DFT results

## Cs2NaIrCl6 (space group Fm-3m)
SevenNet-l3i5 (machine-learned potential) results
polycrystalline longitudinal sound velocity: 2.886 km s⁻¹
isotropic aggregate V_S: 1.565 km s⁻¹
Debye temperature from elastic wave velocities: 169.6 K

## LiMgCoPb (space group #216)
MACE-MPA-0 (machine-learned potential) results
polycrystalline longitudinal sound velocity: 3.705 km s⁻¹
isotropic aggregate V_S: 2.120 km s⁻¹
Debye temperature from elastic wave velocities: 274.6 K

## Heusler TiFe2Ga
SevenNet-0 (machine-learned potential) results
remark: doubtful: the cell is unstable against strain in DFT
polycrystalline longitudinal sound velocity: 5.465 km s⁻¹
isotropic aggregate V_S: 2.397 km s⁻¹
Debye temperature from elastic wave velocities: 348.6 K

## CoPd3 (space group #65)
DFT-HSE06 results
polycrystalline longitudinal sound velocity: 4.613 km s⁻¹
isotropic aggregate V_S: 2.305 km s⁻¹
Debye temperature from elastic wave velocities: 314.8 K